NaAgB2Se4 in I422 was studied in GGA-PBEsol (remark: doubtful), where its hole mass (harmonic mean over directions) equals 1.643 m_e.
CdSO4 in Cmcm was studied in LDA+U, where its hole mass (harmonic mean over directions) equals 1.488 m_e.
Y2ScInN4 in I-4m2 (+4.5% biaxial strain in the (001) plane) was studied in r2SCAN+D3(BJ) (remark: doubtful), where its hole mass (harmonic mean over directions) equals 0.674 m_e.
LuScTa2O8 in I-4 was studied in GGA-PBE, where its hole mass (harmonic mean over directions) equals 1.886 m_e.